Computed values

With harmonic transition-state theory on rev-vdW-DF2, we obtain for the reaction Ti(NH3)CpCl* → TiCpCl* + NH3* on N/Ti-terminated TiN(100) (remark: this method missed its lab check on barriers) a log10(kf/s⁻¹) at 200 °C of 12.0, a log10(kf/s⁻¹) at 300 °C of 12.2, a log10(kf/s⁻¹) at 400 °C of 12.3 and a log10(k_rev/s⁻¹) at 300 °C, per site at unit coverages of 9.4.
With r2SCAN+rVV10, we obtain for the reaction ZrCl4 → ZrCl3* + Cl* (dissociative adsorption) on bare (101) surface of anatase TiO2 (lateral cell size 1.16 nm²) (remark: not checked against measurements) an energy of adsorption of the unreacted species (exothermic taken as negative) of -2.67 eV, a final-state energy referenced to the separated reactants of -1.89 eV and a reaction energy referenced to the separated reactants, for the most favorable site found of -2.15 eV.
With HSE06 hybrid DFT, we obtain for Cr on the B site in BN (space group F-43m, no. 216) (spin-polarized, total moment 3 μB at charge state 0 and 4 μB at charge state -1) (remark: such values missed their lab check) a relaxation energy in charge state 0, from the equilibrium geometry of charge state -1 of 0.56 eV, a Huang-Rhys parameter for charge state 0, from the relaxed geometry of charge state -1 of 7.6, a ħΩ (charge 0, 0/-1 configuration coordinate) of 62 meV, a relaxation energy in charge state -1, from the equilibrium geometry of charge state 0 of 0.54 eV, a Huang-Rhys parameter for charge state -1, from the relaxed geometry of charge state 0 of 7.3 and a ħΩ (charge -1, 0/-1 configuration coordinate) of 61 meV.
Calculations on an O atom (bonded to 4 In; 2.76 Å from the defect) (the lower in coupling of 2 such) at an O vacancy holding one H (charge +1; as H on metal; the missing O was bonded to 4 In; nearest metals In at 2.0 Å, In at 2.2 Å, In at 2.4 Å, In at 2.6 Å and In at 3.3 Å) in a-InGaO (In:Ga = 3:1) with r2SCAN meta-GGA (remark: such values missed their lab check; a learned potential made the glass) yield a nuclear quadrupole coupling constant C_Q of ¹⁷O of -3.02 MHz and a ηQ of 0.30.
With r2SCAN+rVV10, we obtain for the band of the C-H stretch of CH bonded to two C and Ru (5 modes per cell) at the reacting site after the step RuCp2 → Ru(C5H5)* + C5H5* on clean Mo(110) surface (A_cell = 1.1 nm²) (remark: not checked against measurements; the product may have lower forms) an IR band intensity per simulation cell (electric field along the surface normal) of 2.3 km/mol.
Calculations on the etch step *SbH + HF(g) → F (on 1 Ga) + *SbH-H (HF splitting its H-F bond; once the site has reacted with 1 HF) on pristine GaSb(110) (1.58 nm² slab model) with r2SCAN+rVV10 (remark: not checked against measurements) yield an adsorption energy of the pre-reaction complex (negative if exothermic) of -0.72 eV, a relative energy of the product (separated reactants = 0) of -0.09 eV and a reaction energy of the same dissociation, from separated reactants to the lowest product found (bonding may differ from the equation) of -0.44 eV.
Calculations on C on the O site neighboring an O vacancy in polar orthorhombic HfO2 (space group Pca21, no. 29) (charge +1, spin 1/2, on the O site with 4 Hf at a mean 2.18 Å and the O site with 4 Hf at a mean 2.18 Å, about C1 symmetry, nucleus: O with 3 Hf at 2.03 to 2.13 Å, 2.78 Å from the atom with the most spin) with HSE06 hybrid DFT (remark: this charge is never the stable one; the electron may be partly the host's own) yield a ¹⁷O HFC principal value Aii (lowest in magnitude) of -6.25 MHz, an intermediate-magnitude principal value of the ¹⁷O hyperfine tensor of -6.40 MHz, a principal component of A(¹⁷O) with the largest absolute value of -25.9 MHz and a core spin-polarisation contribution to A_iso(¹⁷O) of 5.20 MHz.
With HSE06 hybrid DFT, we obtain for an O vacancy with added H near the interface of HfO2/SiO2 on Si(001) (0.1 Å into the amorphous SiO2 from interface 1, the upper (001) face of Si against SiO2) (remark: one site in one model; this method missed its lab check) a (+1/-1) charge transition level above the Si VBM of 0.83 eV.